Computed values

r²SCAN molecular dynamics predicts that one impact of a neutral 50 eV Ar atom on self-supported h-BN sheet one atomic layer thick (incident at 30° from the normal, on a line that passes 1.01 Å from N at the top and 0.24 Å from B at the top, slab at 0 K, at the moment of the greatest force on the projectile) (remark: one trajectory, not a mean) has a force on the projectile of 43.5 eV/Å, a distance from the projectile to the nearest B atom of 1.31 Å, a depth of the projectile (below the host's highest atom, negative above it) of -0.92 Å and a kinetic energy of the projectile of 17.69 eV.
r²SCAN molecular dynamics gives one impact of a neutral 25 eV Cl atom on (100) face of TiN with no adsorbed species (incident along the normal, aimed at a point 0.1 Å from the highest Ti atom, on a line that passes 0.10 Å from Ti 0.2 Å below the top and 0.10 Å from N 2.2 Å below the top, slab at 0 K, at the moment of the greatest force on the projectile) (remark: one trajectory, not a mean) a force on the projectile of 72.8 eV/Å, a distance from the projectile to the nearest Ti atom of 1.40 Å, a depth of the projectile (below the host's highest atom, negative above it) of -1.16 Å and a kinetic energy of the projectile of 2.55 eV.
r²SCAN molecular dynamics gives one impact of a neutral 50 eV Ar atom on rearranged configuration of F- and NH-bearing amorphous Si3N4 (incident at 75° from the normal, on a line that passes 0.80 Å from H 0.7 Å above the top and 1.53 Å from N at the top, slab at 0 K, at the moment of the greatest force on the projectile) (remark: one trajectory, not a mean; a learned potential made the glass) a force on the projectile of 26.1 eV/Å, a distance from the projectile to the nearest F atom of 1.60 Å, a depth of the projectile (below the host's highest atom, negative above it) of -1.66 Å and a kinetic energy of the projectile of 30.56 eV.
r²SCAN molecular dynamics gives one impact of a neutral 35 eV Ar atom on Si(100)-2×1 fully covered by F-Si-Si-F dimers (θ = 0°, impact point 0.1 Å from the topmost atom, F, trajectory 0.11 Å from F sitting 1.5 Å above the top and 0.60 Å from top-level Si, T = 0 K, at the instant of maximum force on the projectile) (remark: one trajectory, not a mean) a force on the projectile of 40.1 eV/Å, a distance from the projectile to the nearest F atom of 1.41 Å, a depth of the projectile (below the host's highest atom, negative above it) of -2.56 Å and a kinetic energy of the projectile of 10.48 eV.